Calculated properties

initially bare W(110), then modified (added H: 4.7 per nm²), recoil ejection of H from the surface, kick along the outward normal to the H atom, which has 3 H-W bonds to the surface and is outermost, 0.85 nm² cell at 0 K, one trajectory after a recoil of 3.329 eV by r²SCAN molecular dynamics -> restoring force F acting on the recoiling H atom at 2.19 fs 1.79 eV/Å, restoring force F acting on the recoiling H atom at 4.75 fs 2.04 eV/Å, restoring force F acting on the recoiling H atom at 8.2 fs 1.66 eV/Å, restoring force F acting on the recoiling H atom at 13.24 fs 0.53 eV/Å, restoring force F acting on the recoiling H atom at 20.04 fs 0.23 eV/Å
H/Si(100)-(2×1) (two H per dimer, one on each atom), recoil ejection of H from the surface, kick 25° from the outward normal at a random open azimuth to the H atom, which has 1 H-Si bond to the surface and is outermost, 1.18 nm² cell at 0 K, one trajectory after a recoil of 3.866 eV by r²SCAN molecular dynamics -> restoring force F acting on the recoiling H atom at 2.46 fs 2.80 eV/Å, restoring force F acting on the recoiling H atom at 5.25 fs 2.17 eV/Å, restoring force F acting on the recoiling H atom at 10.78 fs 0.53 eV/Å, restoring force F acting on the recoiling H atom at 18.32 fs 0.16 eV/Å, restoring force F acting on the recoiling H atom at 27.14 fs 0.05 eV/Å
initially clean Ru(0001) with 1.3 H atoms added per nm², recoil ejection of H from the surface, kick along the outward normal to the H atom, which has 3 H-Ru bonds to the surface and is outermost, 0.76 nm² cell at 0 K, one trajectory after a recoil of 3.067 eV by r²SCAN molecular dynamics -> restoring force F acting on the recoiling H atom at 2.29 fs 1.75 eV/Å, restoring force F acting on the recoiling H atom at 5 fs 1.99 eV/Å, restoring force F acting on the recoiling H atom at 8.83 fs 1.09 eV/Å, restoring force F acting on the recoiling H atom at 13.66 fs 0.47 eV/Å, restoring force F acting on the recoiling H atom at 22.12 fs 0.17 eV/Å